Simulation summary

Within r2SCAN, Cr on C's site in 3C-SiC (F-43m) (charge +1, 3 unpaired electrons, Cr relaxed off the site, like an interstitial beside a vacancy) is found to have a d(Cr–C) for the 3 closest C neighboring Cr or its starting site of 2.14 Å, a Cr–C stretching force constant for the 3 nearest C atoms among the neighbors of Cr and of its initial site of 6.0 eV/Å², a d(Cr–Si) for the 3 closest Si neighboring Cr or its starting site of 2.19 Å, a Cr–Si stretching force constant for the 3 nearest Si atoms among the neighbors of Cr and of its initial site of 13.5 eV/Å², a 4th shortest Cr···Si contact distance among Si atoms adjacent to Cr or to its initial position of 3.10 Å and a stretching constant k(Cr–Si) for the 4th nearest Si among atoms neighboring Cr or its starting site of -1.9 eV/Å².